DFT results

According to RPBE ΔSCF on r2SCAN+rVV10 geometries, a C atom (in CH3In; bonded to 3 H and In) of reacted InMe3 (split into CH3In (on Ru) and 2 × CH3 (on Ru)) on bare Ru(0001) (coverage 0.99 per nm²) (remark: its lab check passed, but had no case like this; other products may be lower; the hole is probably overscreened in this small cell; a charge-transfer final state, so the main line may lie higher) has a core-level C 1s binding energy (from the Fermi level, calibrated to one measured line) of 283.81 eV.

At the r2SCAN ΔSCF on r2SCAN+rVV10 geometries level, a C atom (in a molecule with no bond to the surface; bonded to 3 H and C) of intact adsorbed EtCOOH on amorphous SiO₂ with 4.1 OH groups/nm² (coverage 0.69 per nm²) (remark: its lab check passed, but had no case like this; one small patch, and a learned potential made the glass; the surface is metastable, as it has a lower form) shows a core-level C 1s binding energy (from the vacuum level of the adsorbate-free surface, calibrated to one measured line) of 289.97 eV.

According to RPBE ΔSCF on r2SCAN+rVV10 geometries, a C atom (in C4H4; bonded to H and 2 C, and to 2 W of the surface) of reacted thiophene (split into C4H4 (on W) and S (on W)) on bare W(110) slab (coverage 0.88 per nm²) (remark: its lab check passed, but had no case like this; other products may be lower) has a core-level C 1s binding energy (from the Fermi level, calibrated to one measured line) of 284.35 eV.

According to HSE06 ΔSCF on r2SCAN+rVV10 geometries, a C atom (in C3H7Cl2Si; bonded to 2 H and 2 C) of the adsorbed product of the step Si-H* + Si(nPr)Cl3 → Si-Si(nPr)Cl2* + HCl on dimerized Si(100) (2×1) with a monolayer of H, one on each dimer atom (coverage 0.85 per nm²) (remark: its lab check passed, but had no case like this; the product may have lower forms) has a core-level C 1s binding energy (from the vacuum level of the adsorbate-free surface, calibrated to one measured line) of 289.51 eV.

According to RPBE ΔSCF on r2SCAN+rVV10 geometries, a C atom (bonded to O and N) of gaseous isocyanic acid (HNCO) (isolated molecule) has a core-level C 1s binding energy (from the vacuum level, calibrated to one measured line) of 295.47 eV and a core-level C 1s binding-energy shift (relative to C bonded to 4 H in gaseous CH4) of 4.63 eV.

According to PBEsol ΔSCF on r2SCAN+rVV10 geometries, a C atom (in C3H8HfN; bonded to 2 H, N and C) of the adsorbed product of the step O-H* + (O)2Hf(NEtMe)2* → (O)3Hf(NEtMe)* + HNEtMe (earlier: Hf(NEtMe)4 binds at O-H and loses NEtMe as HNEtMe, then the grafted group loses NEtMe as HNEtMe to another O-H) on hydroxylated α-Al₂O₃(0001) termination with 15.3 μ-OH/nm² (coverage 0.73 per nm²) (remark: its lab check passed, but had no case like this; the product may have lower forms) has a core-level C 1s binding energy (from the vacuum level of the adsorbate-free surface, calibrated to one measured line) of 289.81 eV.

According to HSE06 ΔSCF on r2SCAN+rVV10 geometries, a C atom (in C2H5S, which has no bond to the surface; bonded to 3 H and C) of the adsorbed product of the step OH* + EtSH → SEt* + H2O on MgO with a hydroxylated (111) face carrying bridging OH at an areal density of 13.1 nm⁻² (coverage 1.09 per nm²) (remark: its lab check passed, but had no case like this; the product may have lower forms) has a core-level C 1s binding energy (from the vacuum level of the adsorbate-free surface, calibrated to one measured line) of 288.21 eV.

According to PBEsol ΔSCF on r2SCAN+rVV10 geometries, a C atom (in C2H5; bonded to 2 H and C, and to 3 Mo of the surface) of reacted EtI (split into C2H5 (on Mo) and I (on Mo)) on bare Mo(110) slab (coverage 0.89 per nm²) (remark: its lab check passed, but had no case like this; other products may be lower) has a core-level C 1s binding energy (from the Fermi level, calibrated to one measured line) of 284.81 eV.

At the RPBE ΔSCF on r2SCAN+rVV10 geometries level, a C atom (in CH3; bonded to 3 H, and to 3 Co of the surface; one of 2 alike) of reacted Pt(MeCp)Me3 (split into C7H10Pt (on Co) and 2 × CH3 (on Co)) on bare Co(0001) (coverage 1.19 per nm²) (remark: its lab check passed, but had no case like this; other products may be lower) shows a core-level C 1s binding energy (from the Fermi level, calibrated to one measured line) of 283.66 eV.

At the PBEsol ΔSCF on r2SCAN+rVV10 geometries level, a C atom (in C9H15Pt; bonded to H, 2 C and Pt, and to Ir of the surface; one of 2 alike) of the adsorbed product of the step Pt(MeCp)Me3 → C9H15Pt* + H* (Pt(MeCp)Me3 dissociates at a C-H bond of the ring's methyl) on bare Ir(111) (coverage 0.98 per nm²) (remark: its lab check passed, but had no case like this; the product may have lower forms) shows a core-level C 1s binding energy (from the Fermi level, calibrated to one measured line) of 284.73 eV.

At the PBEsol ΔSCF on r2SCAN+rVV10 geometries level, a C atom (bonded to 3 H and C; one of 2 alike) of gaseous isopropoxodimethylgallium (GaMe2(OiPr)) (isolated molecule) (remark: its lab check passed, but lacked some of these elements) shows a core-level C 1s binding energy (from the vacuum level, calibrated to one measured line) of 290.15 eV and a core-level C 1s binding-energy shift (relative to C bonded to 4 H in gaseous CH4) of -0.69 eV.

At the r2SCAN ΔSCF on r2SCAN+rVV10 geometries level, a C atom (in C4MoO4; bonded to O and Mo; one of 2 alike) of reacted Mo(CO)6 (split into C4MoO4 (on Rh) and 2 × CO (on Rh)) on bare Rh(111) slab (coverage 1.01 per nm²) (remark: its lab check passed, but had no case like this; other products may be lower) shows a core-level C 1s binding energy (from the Fermi level, calibrated to one measured line) of 285.10 eV.

At the PBEsol ΔSCF on r2SCAN+rVV10 geometries level, a C atom (bonded to 2 C and N) of intact adsorbed aniline on aminated monoclinic HfO2(001), with 3.8 bridging NH2 and 3.8 bridging OH per nm² (coverage 0.95 per nm²) (remark: its lab check passed, but had no case like this; the surface is metastable, as it has a lower form) shows a core-level C 1s binding energy (from the vacuum level of the adsorbate-free surface, calibrated to one measured line) of 290.65 eV.

According to r2SCAN ΔSCF on r2SCAN+rVV10 geometries, a C atom (bonded to H and 2 C, and to Ta of the surface; C-C 1.44 to 1.52 Å, C-surface Ta 2.37 Å; one of 4 alike) of intact adsorbed aniline on clean, distorted cubic TaN(100) surface (coverage 0.65 per nm²) (remark: its lab check passed, but had no case like this; the thin slab distorts; the surface is metastable, as it has a lower form; the slab is probably too thin, so it may be 0.4 eV off) has a core-level C 1s binding energy (from the Fermi level, calibrated to one measured line) of 284.40 eV.

According to RPBE ΔSCF on r2SCAN+rVV10 geometries, a C atom (in C2H5Zn; bonded to 3 H and C) of reacted ZnEt2 (split into C2H5Zn (on Ru) and C2H5 (on Ru)) on clean RuAl(110) surface (coverage 1.00 per nm²) (remark: its lab check passed, but had no case like this; other products may be lower; a charge-transfer final state, so the main line may lie higher) has a core-level C 1s binding energy (from the Fermi level, calibrated to one measured line) of 284.45 eV.

At the HSE06 ΔSCF on r2SCAN+rVV10 geometries level, a C atom (in C3H9Si; bonded to 3 H and Si; one of 2 alike) of reacted SiMe3Cl (split into C3H9Si (on Al and N) and Cl (on Al)) on clean AlN(101̄0) surface (coverage 1.08 per nm²) (remark: its lab check passed, but had no case like this; other products may be lower) shows a core-level C 1s binding energy (from the vacuum level of the adsorbate-free surface, calibrated to one measured line) of 288.81 eV.

According to PBEsol ΔSCF on r2SCAN+rVV10 geometries, a C atom (bonded to O and Co) of intact adsorbed CoCp(CO)2 on bare amorphous InGaZnO₄ substrate (coverage 0.86 per nm²) (remark: its lab check passed, but had no case like this; one small patch, and a learned potential made the glass; a bond of the surface opens; less sure, as electrons probably drifted into a level that the hole pulls down) has a core-level C 1s binding energy (from the vacuum level of the adsorbate-free surface, calibrated to one measured line) of 292.81 eV.

At the HSE06 ΔSCF on r2SCAN+rVV10 geometries level, a C atom (bonded to 3 H and C) of intact adsorbed acetic acid on pristine β-Si₃N₄(0001) (coverage 0.67 per nm²) (remark: its lab check passed, but had no case like this; the surface is metastable, as it has a lower form; at best metastable, as a reacted form is lower) shows a core-level C 1s binding energy (from the vacuum level of the adsorbate-free surface, calibrated to one measured line) of 290.43 eV.

At the PBEsol ΔSCF on r2SCAN+rVV10 geometries level, a C atom (in C3H7Cl2Si; bonded to 3 H and C) of reacted Si(nPr)Cl3 (split into C3H7Cl2Si (on Cu) and Cl (on Cu)) on bare Cu(111) (coverage 1.14 per nm²) (remark: its lab check passed, but had no case like this; other products may be lower; the hole is probably overscreened in this small cell; a charge-transfer final state, so the main line may lie higher) shows a core-level C 1s binding energy (from the Fermi level, calibrated to one measured line) of 284.46 eV.

At the PBEsol ΔSCF on r2SCAN+rVV10 geometries level, a C atom (bonded to 3 H and C, and to Ti of the surface) of intact adsorbed AlEt3 on bare (001) surface of C54-TiSi₂ (coverage 0.64 per nm²) (remark: its lab check passed, but had no case like this; the thin slab distorts; the surface is metastable, as it has a lower form) shows a core-level C 1s binding energy (from the Fermi level, calibrated to one measured line) of 284.89 eV.

According to RPBE ΔSCF on r2SCAN+rVV10 geometries, a C atom (bonded to H and 3 F) of gaseous trifluoromethane (CHF3) (isolated molecule) has a core-level C 1s binding energy (from the vacuum level, calibrated to one measured line) of 298.72 eV and a core-level C 1s binding-energy shift (relative to C bonded to 4 H in gaseous CH4) of 7.88 eV.